a Si vacancy near the interface of HfO2 on Si(001), 1.6 Å into the Si from interface 2, the lower (001) face of Si against HfO2, at a site bonded to 4 Si by HSE (remark: one site in one model) => net spin moment (charge state -2) 0.00 μB, shortest distance across the vacancy, Si-Si (charge state -2) 2.96 Å
antiferrodistortive strontium titanate, Cr(Ti) defect, charge 0, spin 1, about C1 symmetry, nucleus: Cr with 6 O at 1.80 to 2.01 Å, part of the defect and with the most spin by r2SCAN on HSE06 geometries (remark: not checked against measurements; some of the distortion may be the host's own) => quadrupole coupling eQVzz/h of ⁵³Cr 23.6 MHz
reaction W((CH3)3CN)2(N(CH3)2)2(g) + 24 N2O(g) → W(s) + 12 CO2(g) + 15 H2(g) + 26 N2(g) by ωB97M-V with measured sublimation enthalpies (remark: this method missed its lab check) => reaction enthalpy at 298 K -68.00 eV
substitutional S at the Zr site 4.3 Å below the Si-terminated ZrSi₂(021) surface, lattice parameters c < a < b, S relaxed off-site by rev-vdW-DF2 (remark: this method missed its lab check on pure metals) => substitution energy (S taken from gaseous H2S minus H2, Zr returned to solid Zr) 4.18 eV, segregation energy (from the like site 4.6 Å deep, negative if this site is favored) 0.34 eV
alpha-cristobalite SiO₂ (101) surface carrying 4.9 × 10¹⁴ single silanols/cm², band of the O-H stretch of hydrogen-bonded OH bonded to Hf and Si (one mode per cell) at the reacting site after the step O-HfI3* + H → O-HfI2* + HI (earlier: HfI4 binds at O-H and loses I as HI), 1.6 nm² per periodic cell by GGA-PBEsol (remark: such values missed their lab check in r2SCAN+rVV10; the product may have lower forms) => harmonic wavenumber 3261 cm-1
ZnTe (space group F-43m), In on Zn's site, charge +1 by GGA-PBEsol => distance from In to Te (the 4 nearest Te) 2.78 Å, stretching force constant between In and Te (the 4 nearest Te) 5.0 eV/Å²
amorphous InGaZnO₄ with a surface OH density of 6.9 nm⁻², reaction O-H* + ZrCl4 → O-ZrCl3* + HCl (first ligand exchange), A_cell = 1.16 nm² by HSE06-D3(BJ)//r2SCAN+rVV10 (remark: one patch of a glass that a learned potential made) => theoretical gap of the thin slab with its surface states (before the step) 3.01 eV, highest occupied level of the slab (before the step, relative to vacuum) -6.69 eV, lowest unoccupied level of the slab (before the step, relative to vacuum) -3.68 eV
diamond-cubic germanium, P(Ge)–Sn(Ge), lowest-energy structure taken separately for each charge by DD-r2SCAN => relaxation volume (charge +1, Fermi level at the valence band top) 7.7 Å³, relaxation volume (charge +1, Fermi level at the conduction band bottom) 15.4 Å³, slope of the formation energy with tensile biaxial strain in the (001) plane (charge +1, Fermi level at the valence band top) -46 meV/%, slope of the formation energy with tensile strain under uniaxial stress along [110] (charge +1, Fermi level at the valence band top) -23 meV/%